{"formula": "NbS2Sn", "sg": "P63/mmc, No. 194", "xc": "r2SCAN+rVV10, with independent particles", "extinction coefficient k of the film at 193 nm": 2.26, "thin-film refractive index (n) at λ = 193 nm": 1.68, "thickness giving an optical density (OD) of 3 at a wavelength of 193 nm [nm]": 48}
{"formula": "AgB3Ta2", "sg": "P-3m1, No. 164", "xc": "r2SCAN+rVV10, with independent particles", "extinction coefficient k of the film at 193 nm": 1.94, "thin-film refractive index (n) at λ = 193 nm": 2.07, "thickness giving an optical density (OD) of 3 at a wavelength of 193 nm [nm]": 54}